In$_4$Se$_3$S in R3m, start: r²SCAN, carriers: electrons / G0W0 from r²SCAN, with spin-orbit coupling where it matters, averaged at 300 K, over all directions / mean G₀W₀ electron effective mass: 0.152 m_e
Au2GeO3 in P212121 / G0W0 from r²SCAN, with spin-orbit coupling where it matters, averaged at 300 K, over all directions / mean G₀W₀ electron effective mass: 1.17 m_e
Cd$_5$TeSe$_4$ in P3m1 / G0W0 from r²SCAN, with spin-orbit coupling where it matters, averaged at 300 K, over all directions / mean G₀W₀ electron effective mass: 0.125 m_e
BeGeN2 in Pna21 / G0W0 from r²SCAN, with spin-orbit coupling where it matters, averaged at 300 K, over all directions / mean G₀W₀ electron effective mass: 0.352 m_e